Computed values

| formula | case | method | remark | result |
|---|---|---|---|---|
| α-Al2O3 | hydrogen interstitial defect complexed with a hafnium substitutional on aluminum, overall spin moment 0 μB when the defect charge is +2, 1 μB when it is +1, metastable arrangement when it is +1 | DD-r2SCAN | one charge is never the lowest (negative U); the pair isn't bound at some charges; such barriers missed their lab check, and real ones can be far lower | Marcus barrier for conduction-band electron capture by the +2 charge state 0.34 eV |
| AlN | nitrogen vacancy defect complexed with a germanium substitutional on aluminum, spin magnetic moments of 0 and 1 μB in charge states +2 and +1, respectively | HSE06 | such barriers missed their lab check, and real ones can be far lower | Marcus barrier for conduction-band electron capture by the +2 charge state 0.65 eV; classical barrier for hole capture at charge state +1 (configuration-coordinate diagram) 1.64 eV; Eb (Marcus), hole capture, q = +1 1.05 eV |